Calculated properties

Within r²SCAN, a Si dangling bond (backed by two N and one O) near the interface of SiO2 on Si3N4 (0.7 Å into the amorphous Si3N4 from interface 2, total charge +1, reaction: Si-H → bare Si + H on a nearby anion) (remark: one path at one site in one model; not checked against measurements) is found to have an energy of the transition state relative to the neutral passivated site alone and a hole at the valence edge of amorphous Si3N4 of 2.18 eV and an energy of the final state relative to the neutral passivated site alone and a hole at the valence edge of amorphous Si3N4 of -0.20 eV.